Simulation summary

Compound; Symmetry; Theory; Result
Nb2VFe5B2; No. 127; r²SCAN; total magnetic moment per atom 0.0 μB/atom
Y4Se3; No. 166; r2SCAN+rVV10; "real part of the dielectric function at 633 nm -7.8; ε_2 at 633 nm 7.1"
BaRh2Zn3; No. 191; r²SCAN; "n(Ba 5p) per atom summed over filled states 6.0; mean energy of the filled barium 5p states measured from the Fermi level -13.61 eV; n(Rh 4d) per atom summed over filled states 8.9; mean energy of the filled rhodium 4d states measured from the Fermi level -1.87 eV; n(Zn 3d) per atom summed over filled states 10; mean energy of the filled zinc 3d states measured from the Fermi level -7.10 eV"
CsLaMo2O8; P-3m1; r2SCAN shifted to the HSE06 gap; "n(E ⊥ c) at 589 nm 1.77; RI at 589 nm (along c) 1.81"